Calculated properties

compound; case; method; remark; mean bond length in cation layer 1 (counted from the surface, mean of both faces) [Å]; mean bond length in cation layer 2 (counted from the surface, mean of both faces) [Å]; mean bond length in cation layer 3 (counted from the surface, mean of both faces) [Å]
unsupported (100) nanosheet comprising 6 cationic layers of antipolar Pbca-Hf0.5Zr0.5O2; hkl for a 10.0 × 5.2 × 5.1 Å cell, Hf/Zr planes alternating, 1 × (O → 2 Cl) per face per 27 Å²; r²SCAN+rVV10; not checked against measurements; 2.210; 2.142; 2.141